Task: estimate the GGA-PBEsol result for ordered Mg0.5Cd0.5 (Pm-3m).
Answer: density of states within about 0.2 eV of the Fermi level 0.339 states/eV per atom and mean Fermi velocity 12.45 10⁵ m/s

Task: estimate the PBE+D3(BJ) result for MoSeTe (P6_3mc) (+1.6% biaxial strain in the (0001) plane, other dimensions held).
Answer: mean distance to the nearest neighbour 2.605 Å, shortest distance from Mo to its first shell of neighbours 2.550 Å and longest distance from Mo to its first shell of neighbours 2.715 Å

Task: estimate the GGA-PBEsol result for Au (Fm-3m) (+1.6% biaxial strain in the (001) plane).
Answer: density 19.20 g/cm³, mean distance to the nearest neighbour 2.868 Å, shortest distance from Au to its first shell of neighbours 2.868 Å, longest distance from Au to its first shell of neighbours 2.931 Å and strain normal to the (001) plane -2.845 %
Experimentally, unstrained Au (Fm-3m) has a density of 19.2 g/cm³ (293 K).

Q: What does GGA-PBEsol give for the scandium gallium oxide ScGaO3 (P6_3/mmc)?
A: The mean electron mass is 0.37 m_e.

Task: estimate the SevenNet-l3i5 (machine-learned potential) result for the strontium titanium niobium oxide Sr2TiNbO6 (P4/mmm) (remark: without LO-TO splitting).
Answer: top optical phonon 680 cm-1

Q: What does RPBE give for the iron gallium nitride Fe3GaN (Pm-3m)?
A: The calculated band gap is 0.00 eV.

Q: What does GGA-PBE give for NiSi3P4 (I-42m) (at 4 GPa)?
A: The lowest optical phonon at the zone centre (negative if imaginary) is 127.8 cm⁻¹.

Task: estimate the GGA-PBEsol result for ordered Mg0.25Cd0.25Zn0.5O (P3m1).
Answer: elastic constant C13 106.5 GPa, elastic constant C33 183.9 GPa, elastic constant C44 25.12 GPa, Poisson's ratio (Hill average) 0.398, longitudinal speed of sound in a polycrystal 5.676 km/s and transverse speed of sound in a polycrystal 2.333 km/s

Task: estimate the PBE+D3(BJ) result for HfZr2S5Se (P3m1) (+2.25% shear strain between [1-100] and [11-20]).
Answer: energy relative to the unstrained cell 1.936 meV/atom and shear stress 1.238 GPa

Task: estimate the PET-MAD-S 1.6 (machine-learned potential) result for HfZr3CN3 (R3m) (remark: without LO-TO splitting).
Answer: top optical phonon 555 cm-1

Q: What does TPSS give for NbWCN (Pmma)?
A: The volume is 10.6 Å³/atom.

Q: What does GGA-PBEsol give for Al6P5As (P-4m2) (at 3 GPa)?
A: The calculated band gap is 1.23 eV.